First-principles data

Calculations on the (010) surface of Al2O3 (Pnnm) (14.6 Å film) with PBE+D3(BJ) yield an EA of 4.17 eV. As measured, Al2O3 (phase not stated) has an electron affinity of 1.92 eV.

With PBE+D3(BJ), we obtain for a (100)-oriented GeSiO4 surface (P2_1) (film thickness 4.4 Å) an EA of 4.02 eV.

With PBEsol, we obtain for a sheet of PbZrS2F2 (remark: doubtful) an EA of 4.75 eV.

With PBEsol, we obtain for a sheet of Mo2SeTe3 (P21/m) (2 layers) an EA of 3.80 eV.